Simulation summary

r2SCAN+U gives Tl2Ba3SrCu2HgO10 [I4mm] a Bader partial charge averaged over Tl sites of 1.40 e, a Bader partial charge averaged over Ba sites of 1.55 e, a Bader partial charge averaged over Sr sites of 1.61 e, a Bader partial charge averaged over Cu sites of 1.11 e, a Bader partial charge averaged over Hg sites of 0.68 e and a Bader partial charge averaged over O sites of -1.20 e.
DFT-r2SCAN gives hexagonal ZnCuSc [P-6m2, hexagonal] a Bader partial charge averaged over Sc sites of 1.55 e, a Bader partial charge averaged over Cu sites of -0.87 e and a Bader partial charge averaged over Zn sites of -0.68 e.
DFT-r2SCAN predicts that cubic Mn13Er10C18 [I-43m, cubic] has a Bader partial charge averaged over Er sites of 1.80 e, a Bader partial charge averaged over Mn sites of 0.59 e and a Bader partial charge averaged over C sites of -1.42 e.
DFT-r2SCAN gives monoclinic Mn2As3 [C2/m, monoclinic] a Bader partial charge averaged over Mn sites of 0.86 e and a Bader partial charge averaged over As sites of -0.57 e.